Calculated properties

Within r2SCAN meta-GGA, Ti2W2AlC3 in P3m1 is found to have a density of states within about 0.4 eV of the Fermi energy of 0.279 states/eV per atom.
Within TPSS, a niobium atom occupying a tantalum lattice site in TiWTaC₃ in I4mm, #107 (substitution level 1/5) is found to have a density of states within about 0.4 eV of the Fermi energy of 0.332 states/eV per atom.
Within r2SCAN meta-GGA, Ti2CN in Pmm2 (remark: doubtful) is found to have a density of states within about 0.4 eV of the Fermi energy of 0.593 states/eV per atom.
Within rev-vdW-DF2, Sb substituting for P in Nb4As3P in Cm (1 in 6) is found to have a density of states within about 0.4 eV of the Fermi energy of 0.291 states/eV per atom.
Within SCC-DFTB (tight binding), a neutral vacancy in fcc silver (27-atom simulation cell) is found to have a density of states within about 0.4 eV of the Fermi energy of 0.331 states/eV per atom.
An antimony atom occupying a germanium lattice site in Sn₂CGe in P3m1, #156 (substitution level 1/9) was studied in PW91, where its density of states within about 0.4 eV of the Fermi energy equals 0.259 states/eV per atom.
Within TPSS, a neutral calcium vacancy in CaIn₂ in P6₃/mmc, #194 (36-atom simulation cell) is found to have a density of states within about 0.4 eV of the Fermi energy of 0.224 states/eV per atom.
Within DFT (PBE), a zinc atom occupying a silver lattice site (site 1 of 3) in Li₃Ag₃Sn₂ in Pmmm, #47 (16.7% Zn substitution) is found to have a density of states within about 0.4 eV of the Fermi energy of 0.309 states/eV per atom.
Neutral nitrogen on the carbon site in Zr₃CN₂ in P-3m1, #164 (24-atom simulation cell) was studied in DFT (PBE), where its density of states within about 0.4 eV of the Fermi energy equals 0.299 states/eV per atom.
An aluminum atom occupying a silicon lattice site (next to 6 Co, 1 Ru and 6 Si) in RuCo₃Si₄ in R3, #146 (12.5% Al substitution) was studied in DFT (PBE), where its density of states within about 0.4 eV of the Fermi energy equals 0.510 states/eV per atom, its spin polarisation of the electronic states near the Fermi level equals -32.99 %, its total spin magnetic moment of the cell equals 2.932 μ_B and its largest single-site spin moment (m_max) equals 0.472 μ_B.
Sb substituting for Se (next to 3 Ti) in TiMoS2Se2 in P3m1 (1 in 8) was studied in GFN1-xTB (tight binding) (remark: doubtful: it relaxed to a cell whose proportions differ from the given one's by over 8%), where its density of states within about 0.4 eV of the Fermi energy equals 0.551 states/eV per atom.
Within r2SCAN meta-GGA, BiRuO₃ in R3c, #161 (remark: doubtful) is found to have a density of states within about 0.4 eV of the Fermi energy of 0.603 states/eV per atom.